First-principles data

Formula	Space group	Theory	Result
tetragonal NbFeRuZn	No. 119	r2SCAN	absorption cross section per unit volume of a small sphere in water from 400 to 700 nm 9.7 μm²/μm³; absorption cross section per unit volume of a small sphere in water from 700 to 1350 nm 4.1 μm²/μm³
hexagonal BaPd3Cu2	No. 191	r2SCAN	DOS(EF) 0.31 per eV per atom